First-principles data

crystal  case  method  remark  ε(+2/+1) − E_VBM, a-HfO2 [eV]
an O vacancy with added 2 H near the interface of amorphous HfO2 on amorphous SiO2  1.5 Å into the amorphous SiO2 from interface 1  HISS  one site in one model; a metastable level in HSE06; the same calculation in HSE06 missed its lab check  4.88